Calculated properties

reaction AlH2(dmap)* → AlH(dmap)* + H* on Al/Cu-terminated θ-CuAl2(101), dmap: 1-dimethylamino-2-propoxide / rev-vdW-DF2 (remark: the path may not begin at the reactant's pose) / Al-H distance in the transition state (breaking bond) 1.86 Å / magnitude of the transition state's imaginary frequency (rigid slab) 49 cm-1 / net Bader charge on the adsorbate in the transition state -0.05 e / zero-point correction to the forward barrier 0.00 eV
reaction AlH(N(CH3)2)2* → Al(N(CH3)2)2* + H* on Al-terminated Ni2Al3(10-11) / rev-vdW-DF2 / Al-H distance in the transition state (breaking bond) 2.90 Å / magnitude of the transition state's imaginary frequency (rigid slab) 477 cm-1 / net Bader charge on the adsorbate in the transition state -1.81 e / zero-point correction to the forward barrier -0.07 eV
AlH(CH$_3$)$_2$* → Al(CH$_3$)$_2$* + H* on Al/Ni-terminated NiAl(110) with 1.2 iPr-amd per nm², 1.64 nm² cell, iPr-amd: N,N'-diisopropylacetamidinate / rev-vdW-DF2 / Al-H distance in the transition state (breaking bond) 2.60 Å / magnitude of the transition state's imaginary frequency (rigid slab) 235 cm-1 / net Bader charge on the adsorbate in the transition state 0.03 e / zero-point correction to the forward barrier -0.04 eV